Simulation summary

Formula, System, Method, Remark, Result
polar orthorhombic Pca2_1 phase of ZrO2 with 12.5% of its cations replaced by Al clustered on neighbouring sites and 3.12% of its O sites vacant for charge compensation, "polarization flipped uniformly in a stress-free Zr28Al4O62 cell, Pbcm route with oxygen moving to the other side of the cation planes", r2SCAN, not checked against measurements, "ΔEsw (switching barrier) 147.5 meV per formula unit; total energy change on polarization reversal with the dopant configuration frozen 0.9 meV per formula unit; spontaneous polarisation along c, taken as half the switched charge 83.3 μC/cm2"
"lithium-doped Hf0.5Zr0.5O2 in the polar Pca2_1 phase, Li on 6.25% of cation sites with compensating V_O on 4.69% of O sites", "σ = 0, Hf15Zr15Li2O61 SQS (one configuration), homogeneous P reversal through P4_2/nmc", HSE06 on r2SCAN+rVV10 geometries, not checked against measurements; the polar phase is strongly distorted, ΔEsw (switching barrier) 13.2 meV per formula unit
"HfO2:(La,Ta) in the polar Pca2₁ phase, on 6.25% and 6.25% of cation sites respectively", "(001) film, 0% biaxial strain, one Hf28La2Ta2O64 SQS, lowest-barrier unconstrained switching path found, 32 f.u.", HSE06 on r2SCAN+rVV10 geometries, not checked against measurements, ΔEsw (switching barrier) 43.7 meV per formula unit
wurtzite Al0.75Sc0.25N with O on 6.25% of the anion sites and compensating vacancies on 2.08% of the cation sites, "(0001) film at +2% biaxial strain, one quasi-random Al35Sc12N45O3 cell, lowest unconstrained path found for polarization reversal in 48 formula units", r2SCAN, not checked against measurements, ΔEsw (switching barrier) 58.2 meV per formula unit
wurtzite GaN with Mg on 12.5% of the cation sites and Sn on 12.5% of the cation sites, "stress-free, one quasi-random Ga36Mg6Sn6N48 cell, lowest unconstrained path found for polarization reversal in 48 formula units", PBEsol, not checked against measurements, ΔEsw (switching barrier) 93.7 meV per formula unit
"Se-for-anion substituted Pca21 ZrO2, 1.56% of the anion sites", "unstressed, Zr32O63Se simulation cell, uniform polarization switching through a tetragonal intermediate structure", r2SCAN+rVV10, not checked against measurements; the tetragonal structure is distorted, "ΔEsw (switching barrier) 57.0 meV per formula unit; total energy change on polarization reversal with the dopant configuration frozen 0.0 meV per formula unit; spontaneous polarisation along c, taken as half the switched charge 56.2 μC/cm2"
"strontium-doped HfO2 in the polar Pca2_1 phase, Sr on 6.25% of cation sites with compensating V_O on 3.12% of O sites", "(001) film, -2% biaxial strain, one Hf30Sr2O62 SQS, lowest-barrier unconstrained switching path found, 32 f.u.", PBEsol, not checked against measurements; the path passes a structure below both polar states, ΔEsw (switching barrier) 13.5 meV per formula unit
"ZnO (wurtzite), Ga content 12.5% of cation sites, compensating cation vacancies 6.25% of cation sites", "zero external stress, single Zn39Ga6O48 SQS cell, concerted ferroelectric switching via layered hexagonal geometry", LDA, not checked against measurements, ΔEsw (switching barrier) 73.6 meV per formula unit; total energy change on polarization reversal with the dopant configuration frozen 7.1 meV per formula unit
"(Mg, W)-codoped w-GaN with Mg on 12.5% and W on 4.17% of cation sites", "cell relaxed to zero stress, single Ga40Mg6W2N48 SQS, lowest-energy polarization inversion path found with no imposed uniformity, 48 f.u.", LDA, not checked against measurements, ΔEsw (switching barrier) 101.1 meV per formula unit
"(Mg, Sn)-codoped w-AlN with Mg on 16.7% and Sn on 16.7% of cation sites", "cell relaxed to zero stress, single Al32Mg8Sn8N48 SQS, lowest-energy polarization inversion path found with no imposed uniformity, 48 f.u.", HSE06 on r2SCAN+rVV10 geometries, not checked against measurements, ΔEsw (switching barrier) 71.7 meV per formula unit
"HfO2:(Y,Ta) in the polar Pca2₁ phase, on 6.25% and 6.25% of cation sites respectively", "(001) epitaxial film, biaxial strain of 0%, alloy modelled by one Hf28Y2Ta2O64 SQS, spatially uniform switching where the spacer layers turn polar and the polar layers turn into spacers", LDA, not checked against measurements, "ΔEsw (switching barrier) 66.6 meV per formula unit; total energy change on polarization reversal with the dopant configuration frozen -1.7 meV per formula unit; spontaneous polarisation along c, taken as half the switched charge 56.3 μC/cm2"
"(Sr, Zr)-codoped w-GaN with Sr on 25% and Zr on 25% of cation sites", "zero external stress, single Ga24Sr12Zr12N48 SQS cell, concerted ferroelectric switching via layered hexagonal geometry", r2SCAN+rVV10, not checked against measurements, "ΔEsw (switching barrier) 196.6 meV per formula unit; total energy change on polarization reversal with the dopant configuration frozen 0.1 meV per formula unit; spontaneous polarisation along c, taken as half the switched charge 97.1 μC/cm2"
column-ordered wurtzite AlN with dopants occupying complete c-axis columns (Mg on 25% and Hf on 25% of all cation sites), "stress-free conditions, Al24Mg12Hf12N48 computational cell, 48 formula units reversing polarization by the lowest-barrier unconstrained path located", PBEsol, not checked against measurements, ΔEsw (switching barrier) 26.7 meV per formula unit
polar orthorhombic (Pca21) Hf0.5Zr0.5O2 with Y on 3.12% of the cation sites and P on 3.12% of the cation sites, "stress-free, one quasi-random Hf15Zr15YPO64 cell, uniform polarization reversal through the tetragonal structure", PBEsol, not checked against measurements; probably an upper bound, ΔEsw (switching barrier) 23.9 meV per formula unit
Fe-doped wurtzite AlN with Fe on 8.33% of cation sites, "cell relaxed to zero stress, single Al44Fe4N48 SQS, lowest-energy polarization inversion path found with no imposed uniformity, 48 f.u.", LDA, not checked against measurements, ΔEsw (switching barrier) 93.1 meV per formula unit
"(Ca, Zr)-codoped w-GaN with Ca on 16.7% and Zr on 16.7% of cation sites", "(0001) film, 0% biaxial strain, one Ga32Ca8Zr8N48 SQS, lowest-barrier unconstrained switching path found, 48 f.u.", r2SCAN+rVV10, not checked against measurements, ΔEsw (switching barrier) 65.6 meV per formula unit
polar orthorhombic (Pca21) Hf0.75Zr0.25O2 with Sc on 12.5% of the cation sites and compensating vacancies on 3.12% of the O sites, "stress-free, one quasi-random Hf21Zr7Sc4O62 cell, lowest unconstrained path found for polarization reversal in 32 formula units", r2SCAN, not checked against measurements, ΔEsw (switching barrier) 25.2 meV per formula unit
polar Pca2₁ phase of HfO2 with 12.5 cat.% Ce, "ε = +2% (biaxial), (001) film, Hf28Ce4O64 SQS supercell, uniform P reversal, oxygen moving across the cation planes via a Pbcm structure", PBEsol, not checked against measurements, "ΔEsw (switching barrier) 167.8 meV per formula unit; total energy change on polarization reversal with the dopant configuration frozen -0.3 meV per formula unit; spontaneous polarisation along c, taken as half the switched charge 73.4 μC/cm2"
"erbium-doped Hf0.5Zr0.5O2 in the polar Pca2_1 phase, Er on 6.25% of cation sites with compensating V_O on 1.56% of O sites", "ε = -2% (biaxial), (001) film, Hf15Zr15Er2O63 SQS supercell, uniform P reversal, oxygen moving across the cation planes via a Pbcm structure", PBEsol, not checked against measurements, "ΔEsw (switching barrier) 133.0 meV per formula unit; total energy change on polarization reversal with the dopant configuration frozen 2.4 meV per formula unit; spontaneous polarisation along c, taken as half the switched charge 65.9 μC/cm2"
polar Pca2₁ phase of Hf0.5Zr0.5O2 with 12.5 cat.% Ti, "ε = -2% (biaxial), (001) film, Hf14Zr14Ti4O64 SQS supercell, uniform P reversal, oxygen moving across the cation planes via a Pbcm structure", LDA, not checked against measurements, "ΔEsw (switching barrier) 103.5 meV per formula unit; total energy change on polarization reversal with the dopant configuration frozen 0.2 meV per formula unit; spontaneous polarisation along c, taken as half the switched charge 65.6 μC/cm2"
wurtzite ZnO with Ce on 2.08% of the cation sites and compensating vacancies on 2.08% of the cation sites, "stress-free, one quasi-random Zn46CeO48 cell, uniform polarization reversal through the layered hexagonal structure", LDA, not checked against measurements, "ΔEsw (switching barrier) 125.4 meV per formula unit; total energy change on polarization reversal with the dopant configuration frozen -0.1 meV per formula unit; spontaneous polarisation along c, taken as half the switched charge 91.5 μC/cm2"
"polar orthorhombic ZrO2 (No. 29) with Al on 6.25% of cation sites, filling adjacent cation planes perpendicular to the b axis one after another, and compensating vacancies on 1.56% of O sites", "polarization flipped uniformly in a stress-free Zr30Al2O63 cell, Pbcm route with oxygen moving to the other side of the cation planes", r2SCAN+rVV10, not checked against measurements, "ΔEsw (switching barrier) 143.8 meV per formula unit; total energy change on polarization reversal with the dopant configuration frozen 0.1 meV per formula unit; spontaneous polarisation along c, taken as half the switched charge 75.1 μC/cm2"
"Hf0.5Zr0.5O2:(Sr,W) in the polar Pca2₁ phase, on 6.25% and 6.25% of cation sites respectively", "σ = 0, Hf14Zr14Sr2W2O64 SQS (one configuration), homogeneous P reversal through P4_2/nmc", HSE06 on r2SCAN+rVV10 geometries, not checked against measurements, ΔEsw (switching barrier) 17.4 meV per formula unit
"neodymium-doped HfO2 in the polar Pca2_1 phase, Nd on 6.25% of cation sites with compensating V_O on 1.56% of O sites", "ε = 0% (biaxial), (111) film, Hf30Nd2O63 SQS supercell, uniform P reversal, oxygen moving across the cation planes via a Pbcm structure", HSE06 on r2SCAN+rVV10 geometries, not checked against measurements, ΔEsw (switching barrier) 180.1 meV per formula unit
"wurtzite AlN with Mg on 12.5% of the cation sites and Hf on 12.5% of the cation sites, with the dopants filling whole columns along c", "stress-free, Al36Mg6Hf6N48 cell, lowest unconstrained path found for polarization reversal in 48 formula units", r2SCAN, not checked against measurements, ΔEsw (switching barrier) 72.1 meV per formula unit
"lanthanum-doped HfO2 in the polar Pca2_1 phase, La on 6.25% of cation sites with compensating V_O on 1.56% of O sites", "biaxially strained (+1%) (111) film, single Hf30La2O63 SQS, coherent polarization reversal through the tetragonal structure", PBEsol, not checked against measurements, "ΔEsw (switching barrier) 70.5 meV per formula unit; total energy change on polarization reversal with the dopant configuration frozen 37.5 meV per formula unit; spontaneous polarisation along c, taken as half the switched charge 46.0 μC/cm2"
"(Li, Al)-codoped w-ZnO with Li on 16.7% and Al on 16.7% of cation sites", "cell relaxed to zero stress, single Zn32Li8Al8O48 SQS, lowest-energy polarization inversion path found with no imposed uniformity, 48 f.u.", LDA, not checked against measurements, ΔEsw (switching barrier) 46.1 meV per formula unit
"gallium-doped ZrO2 in the polar Pca2_1 phase, Ga on 6.25% of cation sites with compensating V_O on 1.56% of O sites", "(111) epitaxial film, biaxial strain of -1%, alloy modelled by one Zr30Ga2O63 SQS, spatially uniform switching where the spacer layers turn polar and the polar layers turn into spacers", PBEsol, not checked against measurements; the polar phase is strongly distorted, "ΔEsw (switching barrier) 21.1 meV per formula unit; total energy change on polarization reversal with the dopant configuration frozen 16.8 meV per formula unit; spontaneous polarisation along c, taken as half the switched charge 39.4 μC/cm2"
"Hf0.5Zr0.5O2:(Y,W) in the polar Pca2₁ phase, on 12.5% and 6.25% of cation sites respectively", "σ = 0, Hf13Zr13Y4W2O64 SQS (one configuration), homogeneous P reversal through P4_2/nmc", LDA, not checked against measurements, "ΔEsw (switching barrier) 31.4 meV per formula unit; total energy change on polarization reversal with the dopant configuration frozen 1.0 meV per formula unit; spontaneous polarisation along c, taken as half the switched charge 52.8 μC/cm2"
"(Be, Si)-codoped w-GaN with Be on 25% and Si on 25% of cation sites", "cell relaxed to zero stress, single Ga24Be12Si12N48 SQS, lowest-energy polarization inversion path found with no imposed uniformity, 48 f.u.", LDA, not checked against measurements, ΔEsw (switching barrier) 98.4 meV per formula unit
Be-doped wurtzite ZnO with Be on 8.33% of cation sites, "(0001) film, +3% biaxial strain, one Zn44Be4O48 SQS, lowest-barrier unconstrained switching path found, 48 f.u.", r2SCAN, not checked against measurements, ΔEsw (switching barrier) 45.8 meV per formula unit
polar orthorhombic (Pca21) HfO2 with Er on 6.25% of the cation sites and compensating vacancies on 1.56% of the O sites, "(111) film at -2% biaxial strain, one quasi-random Hf30Er2O63 cell, uniform polarization reversal with the polar and spacer layers swapping roles", r2SCAN, not checked against measurements, "ΔEsw (switching barrier) 59.3 meV per formula unit; total energy change on polarization reversal with the dopant configuration frozen 16.9 meV per formula unit; spontaneous polarisation along c, taken as half the switched charge 51.6 μC/cm2"